Calculated properties

Q: What does r2SCAN meta-GGA give for the (110) AuMoZr₂ surface (P4/mmm, #123) (slab thickness = 9.6 Å)?
A: The density of states within about 0.2 eV of the Fermi level is 0.835 states/eV per atom.

Q: What does r2SCAN meta-GGA give for the (100) Rh₂Sn₂Sr surface (I4/mmm, #139) (slab thickness = 4.4 Å) (remark: doubtful)?
A: The density of states within about 0.2 eV of the Fermi level is 0.708 states/eV per atom.

Task: estimate the HSE06 hybrid DFT result for the (001) Ge₆TaTi₂ surface (C222, #21) (slab thickness = 20.2 Å).
Answer: density of states within about 0.2 eV of the Fermi level 0.390 states/eV per atom

Task: estimate the r2SCAN+rVV10 result for the (101) surface of Co2CuAl4 (I4/mmm) (11.0 Å film).
Answer: density of states within about 0.2 eV of the Fermi level 0.590 states/eV per atom, spin polarisation near the Fermi level -28.42 % and largest spin moment on one atom 1.810 μB

Task: estimate the TASK result for the (110) AuInMg surface (F4̄3m, #216) (slab thickness = 9.1 Å).
Answer: density of states within about 0.2 eV of the Fermi level 0.292 states/eV per atom

Q: What does PBEsol+D3+SOC give for the (001) surface of Ag5In2Sn2 (P-1) (11.2 Å film)?
A: The density of states within about 0.2 eV of the Fermi level is 0.327 states/eV per atom.

Q: What does mBEEF give for AlMg₂Pd (P6₃/mmc, #194)?
A: The density of states within about 0.2 eV of the Fermi level is 0.310 states/eV per atom.

Q: What does r2SCAN meta-GGA give for the (112̄0) CCr₂Ga surface (R3̄m, #166) (slab thickness = 5.7 Å)?
A: The density of states within about 0.2 eV of the Fermi level is 0.562 states/eV per atom, the spin polarisation near the Fermi level is 7.69 % and the largest spin moment on one atom is 2.885 μB.

Q: What does HSEsol give for In2GaP2As (P-3m1)?
A: The density of states within about 0.2 eV of the Fermi level is 0.397 states/eV per atom.

Q: What does r2SCAN+SOC give for the (100) surface of TaAl (I41/amd) (9.8 Å film)?
A: The density of states within about 0.2 eV of the Fermi level is 0.667 states/eV per atom.

Q: What does SCAN+rVV10 give for the (010) Ca₂MgPd₂ surface (Immm, #71) (slab thickness = 11.7 Å)?
A: The density of states within about 0.2 eV of the Fermi level is 0.463 states/eV per atom.

Task: estimate the HSE06 hybrid DFT result for the (100) Al₄Cu₃Ir₄Mo surface (C2, #5) (slab thickness = 12.2 Å).
Answer: density of states within about 0.2 eV of the Fermi level 0.357 states/eV per atom

Task: estimate the DFT (PBEsol) result for the (100) Ge₂V surface (I4/mmm, #139) (slab thickness = 4.9 Å).
Answer: density of states within about 0.2 eV of the Fermi level 0.819 states/eV per atom

Q: What does DFT (PBEsol) give for BaCa2Zn2Ga2 (R-3m)?
A: The density of states within about 0.2 eV of the Fermi level is 0.483 states/eV per atom, the shear modulus (Hill average) is 21.84 GPa, the Young's modulus (Hill average) is 54.05 GPa, the elastic constant C11 is 81.68 GPa, the elastic constant C12 is 22.85 GPa and the elastic constant C13 is 23.09 GPa.

Q: What does SCAN+rVV10 give for the (110) In₂MgSc₃ surface (P4/mmm, #123) (slab thickness = 10.0 Å)?
A: The density of states within about 0.2 eV of the Fermi level is 0.949 states/eV per atom.

Task: estimate the HSE06 hybrid DFT result for MgNi₅ (Cmmm, #65).
Answer: density of states within about 0.2 eV of the Fermi level 0.310 states/eV per atom, spin polarisation near the Fermi level -44.62 % and largest spin moment on one atom 0.819 μB

Task: estimate the HISS result for Ba₃LaO₄ (C2/m, #12).
Answer: density of states within about 0.2 eV of the Fermi level 0.207 states/eV per atom

Q: What does HSE06 hybrid DFT give for the (100) Co₂InNb₂ surface (P4/mbm, #127) (slab thickness = 3.5 Å)?
A: The density of states within about 0.2 eV of the Fermi level is 0.495 states/eV per atom, the spin polarisation near the Fermi level is 45.65 % and the largest spin moment on one atom is 1.903 μB.

Task: estimate the r2SCAN meta-GGA result for the (101̄0) Ba₂Pt₃Zn₆ surface (P6̄2m, #189) (slab thickness = 20.3 Å).
Answer: density of states within about 0.2 eV of the Fermi level 0.413 states/eV per atom

Q: What does r2SCAN+D3(BJ)-ATM give for the (001) RhTi₂ surface (Cmcm, #63) (slab thickness = 4.3 Å)?
A: The density of states within about 0.2 eV of the Fermi level is 1.369 states/eV per atom.

Task: estimate the r2SCAN meta-GGA result for the (110) AlMgPt₂ surface (P4/mmm, #123) (slab thickness = 8.2 Å).
Answer: density of states within about 0.2 eV of the Fermi level 0.385 states/eV per atom

Q: What does r2SCAN+D3(BJ)-ATM give for Ti4C2SSe (P-6m2)?
A: The density of states within about 0.2 eV of the Fermi level is 0.272 states/eV per atom.

Task: estimate the HSE03 result for the (101̄0) IrNi₅ surface (P6̄2m, #189) (slab thickness = 3.8 Å).
Answer: density of states within about 0.2 eV of the Fermi level 0.310 states/eV per atom, spin polarisation near the Fermi level -13.72 % and largest spin moment on one atom 1.296 μB

Task: estimate the vdW-DF-cx result for the (112̄0) BaP₂Zr surface (R3̄m, #166) (slab thickness = 9.8 Å).
Answer: density of states within about 0.2 eV of the Fermi level 0.308 states/eV per atom

Q: What does DFT (PBEsol) give for Ni7Ge2Si (I4/mmm)?
A: The density of states within about 0.2 eV of the Fermi level is 0.456 states/eV per atom, the shear modulus (Hill average) is 66.13 GPa, the Young's modulus (Hill average) is 177.7 GPa, the elastic constant C11 is 252.1 GPa, the elastic constant C12 is 150.0 GPa and the elastic constant C13 is 168.8 GPa.

Q: What does r2SCAN meta-GGA give for the (010) B₆Ni₃Y₂ surface (Cmmm, #65) (slab thickness = 4.3 Å)?
A: The density of states within about 0.2 eV of the Fermi level is 0.571 states/eV per atom.

Task: estimate the r2SCAN meta-GGA result for CaGaSiZn₂ (I4̄m2, #119).
Answer: density of states within about 0.2 eV of the Fermi level 0.204 states/eV per atom

Task: estimate the r2SCAN meta-GGA result for the (110) surface of Ru4PdSi5 (P4/mmm) (8.3 Å film).
Answer: density of states within about 0.2 eV of the Fermi level 0.402 states/eV per atom

Task: estimate the r2SCAN meta-GGA result for the (112̄0) Co₄Rh₃ surface (R3m, #160) (slab thickness = 5.2 Å).
Answer: density of states within about 0.2 eV of the Fermi level 0.843 states/eV per atom, spin polarisation near the Fermi level -56.18 % and largest spin moment on one atom 2.229 μB

Q: What does DFT-LDA give for the (101̄0) Al₆Sc₂Y surface (P6/mmm, #191) (slab thickness = 20.1 Å)?
A: The density of states within about 0.2 eV of the Fermi level is 0.475 states/eV per atom.

Task: estimate the vdW-DF2 result for the (100) Ge₂NSc₂Ti₂ surface (I4/mmm, #139) (slab thickness = 10.0 Å).
Answer: density of states within about 0.2 eV of the Fermi level 0.921 states/eV per atom

Q: What does v2-sregTM give for a (101̄0) slab of Al₃Ca₃IrSi₂ (film thickness ~12 Å, plane indexed on the ordered lattice, Ba replacing the outermost Ca atoms)?
A: The density of states within about 0.2 eV of the Fermi level is 0.600 states/eV per atom.